Simulation summary

PdHf2S6 [P-1, #2]
functional: SevenNet-0+D3(BJ) (machine-learned potential)
remark: doubtful: it relaxed to a cell whose proportions differ from the given one's by over 8%
bulk modulus: 54 GPa

TiZr4YGe4 [P4/m, #83]
functional: DFT-r2SCAN
bulk modulus: 117 GPa

ordered InP0.4As0.2Sb0.4 [I-4m2, #119]
functional: PET-OMAD-S+D3(BJ) (machine-learned potential)
bulk modulus: 56 GPa

AgGaSe2 [P42/m]
functional: SevenNet-0 (machine-learned potential)
bulk modulus: 6 GPa
experiment: AgGaSe2 (chalcopyrite, I-42d): bulk modulus 59.8 GPa